According to GGA-PBEsol, the (118)[1-10] symmetric tilt grain boundary in MoSi2 with the C11b structure (remark: not checked against measurements) has a work of separation of 3.47 J/m².

According to GGA-PBEsol, the band of the antisymmetric Si-O stretch of O bonded to two Si (the lower in wavenumber of 2 such; 3 modes per cell) on (101)-oriented α-cristobalite SiO2 with 2.4 O–TMS and 2.4 OH surface groups per 100 Å² (simulation cell of 1.6 nm²) (remark: such values missed their lab check in r2SCAN+rVV10; one of several forms of this termination) has a harmonic wavenumber (intensity-weighted mean) of 1053 cm-1.

At the RPBE//rev-vdW-DF2 level, Al(CH3)2Cl(ads) → Al(CH3)2(ads) + Cl(ads) on θ-CuAl2(001) (Al termination, N precoverage 10.9 nm⁻²) (A = 1.46 nm²) (remark: the surface itself rearranges; may include a further rebuilding of the surface; any barrier to entering the layer is left out) shows an energy of the transition state relative to the gas-phase reactant of -0.45 eV.

At the harmonic transition-state theory on r2SCAN+rVV10//rev-vdW-DF2 level, the reaction CH3C* → CH3* + C* on Rh(111) (remark: the same calculation in rev-vdW-DF2 missed its lab check on barriers; the slab's lower magnetic state isn't used) shows a log10 of the forward rate constant in s⁻¹ (200 °C) of -3.8, a log10 of the forward rate constant in s⁻¹ (300 °C) of -0.8, a log10 of the forward rate constant in s⁻¹ (400 °C) of 1.3 and a log10 of the backward rate constant in s⁻¹ (300 °C, per site at unit coverages) of 4.6.

At the PBEsol on r2SCAN+rVV10 geometries level, an unsupported 6-cation-layer (001) slab cleaved from ferroelectric o-Hf0.5Zr0.5O2 (Pca21) (polar axis c, Hf and Zr in alternate planes, 1×2 cell, with 2 × (OH⁻ added on the positive face and H⁺ added on the negative face), doped with 1 La for Hf and 1 interstitial H per 53 Å² cell, dopants in the outermost cation layer at the polarization's positive face) (remark: not checked against measurements; sensitive to the arrangement of H) shows a change on doping in the vacuum-level step (polarization's positive face minus polarization's negative face) of -0.54 eV.

According to rev-vdW-DF2, an ordered monolayer of the thiol C8H18S (R-SH → RS* + H*, R = octyl, H* on a surface anion) on bare Cu2O(111) (4.84 molecules per nm², 3 per cell) (remark: this kind of calculation missed its lab check; such tilts were far too large; a non-stoichiometric surface may be more stable; the molecules pull a cation off the surface, and may etch it) has a mean tilt of the tails from the surface normal of 33 degrees.

At the LAK ΔSCF on r2SCAN geometries level, a Ga atom (with a share of the trapped electrons; neighbours O at 1.85, 1.98, 2.02 and 2.20 Å; nearest metal In at 2.74 Å; 1.72 Å from the defect) at an O vacancy (charge 0; the missing O was bonded to 1 In, 2 Ga and 1 Zn; nearest metals In at 1.2 Å, Ga at 1.7 Å, Ga at 2.3 Å, Zn at 2.6 Å and In at 3.6 Å) in melt-quenched amorphous InGaZnO4 (quench rate 270 K/ps) (remark: not checked against measurements; a learned potential made the glass) shows a core-level Ga 2p binding-energy shift (relative to its element's mean in the defect-free film) of -0.40 eV.

According to LAK on r2SCAN geometries, a Zn atom (bonded to 4 O; 3.03 Å from the defect) at interstitial H (charge +1; as a hydroxyl; nearest metals Zn at 2.5 Å, In at 2.7 Å, Zn at 2.8 Å, Ga at 3.0 Å and Zn at 3.0 Å) in amorphous oxide with a metal composition of In:Ga:Zn = 1:3:2 (remark: such values missed their lab check; a learned potential made the glass) has a quadrupole coupling C_Q of ⁶⁷Zn of 19.3 MHz.

At the ωB97M-V//ωB97X-D3(BJ) level, gaseous NbCl2 (name: niobium dichloride) (remark: not checked against measurements) shows a vertical ionization energy of 8.22 eV, an adiabatic ionization energy of 8.03 eV and a vertical electron affinity of 1.39 eV.

At the LAK on r2SCAN geometries level, an O atom (bonded to 3 In and 1 Zn; 3.25 Å from the defect) at interstitial H (charge +1; as a hydroxyl; nearest metals In at 2.6 Å, In at 2.7 Å, Zn at 2.7 Å, Zn at 2.8 Å and Zn at 3.0 Å) in amorphous oxide with a metal composition of In:Ga:Zn = 2:1:2 (remark: such values missed their lab check; a learned potential made the glass) shows a quadrupole coupling C_Q of ¹⁷O of 2.79 MHz.

At the scalar-relativistic CCSD(T) level, the Br + Nb system (two neutral atoms in free space) (pair energy minus the sum of the isolated-atom energies, lowest state found) (remark: not checked against measurements) shows an interaction energy (0.9 Å apart) of 277.0 eV, an interaction energy (1 Å apart) of 181.1 eV, an interaction energy (1.1 Å apart) of 119.3 eV, an interaction energy (1.2 Å apart) of 79.04 eV, an interaction energy (1.3 Å apart) of 51.42 eV and an interaction energy (1.4 Å apart) of 32.64 eV.

At the PW6B95-D3(BJ)//ωB97X-D3(BJ) level, the gas-phase ligand exchange MoO2Cl2 + Zn(C2H5)2 → MoO2(C2H5)Cl + Zn(C2H5)Cl (remark: not checked against measurements) shows an activation enthalpy at 298 K (from separated reactants, singlet path) of -4.4 kJ/mol.

According to rev-vdW-DF2, H2S adsorbed on the clean Ni(100) surface (coverage 1.04 × 10¹⁴ cm⁻², molecular state) (remark: at best metastable, as a reacted form is lower in r2SCAN+rVV10) has a shortest bond from adsorbate S to surface Ni of 2.15 Å.

According to r2SCAN+rVV10, a free-standing (101) film of 8 cation layers cut from polar orthorhombic (Pca21) HfO2 (polar axis c, with 3 HCl taken up on each face per 36 Å² cell, faces named by its polarization as cut) (remark: not checked against measurements; the film left that phase as it relaxed, and what it became depends on the search) has a mean bond length of OH bound to 2 cations (at the polarization's negative face) of 2.09 Å, a mean Bader charge of OH bound to 2 cations (at the polarization's negative face) of -0.67 e, a mean bond length of H2O bound to 1 cation (at the polarization's negative face) of 2.20 Å and a mean Bader charge of H2O bound to 1 cation (at the polarization's negative face) of 0.01 e.

At the r2SCAN + Boltzmann transport with a constant mean free path level, BaNi2P2 (I4/mmm, #139) (at the r2SCAN equilibrium geometry) (remark: not checked against measurements) shows a transverse orbital magnetoresistance Δρ/ρ (averaged over three axes, with field times mean free path at 100 T nm) of 0.96 %, a transverse orbital magnetoresistance Δρ/ρ (averaged over three axes, with field times mean free path at 1000 T nm) of 34 %, a longitudinal orbital magnetoresistance Δρ/ρ (averaged over three axes, with field times mean free path at 100 T nm) of 0.25 % and a longitudinal orbital magnetoresistance Δρ/ρ (averaged over three axes, with field times mean free path at 1000 T nm) of 9.8 %.

According to DD-r2SCAN, an interstitial Mg atom (Mg_i) in elemental silicon-I (most stable geometry for each charge state) has a relaxation volume (charge +2, Fermi level at the valence band top) of 13.8 Å³, a relaxation volume (charge +2, Fermi level at the conduction band bottom) of 8.4 Å³, a slope of the formation energy with tensile biaxial strain in the (001) plane (charge +2, Fermi level at the valence band top) of -108 meV/% and a slope of the formation energy with tensile strain under uniaxial stress along [110] (charge +2, Fermi level at the valence band top) of -51 meV/%.